According to r²SCAN, A15 AuZr3 has a resistivity rise at 300 K of 0.36 % per K, a resistivity at 77 K of 8.8 μΩ cm, a resistivity of 8nm wire along best of three axes at 300 K of 65 μΩ cm, a current weighted mean free path at 300 K of 3.4 nm, a Drude lifetime at 300 K of 6.9 fs and an electronic thermal conductivity by Wiedemann Franz at 300 K of 14 W/(m K).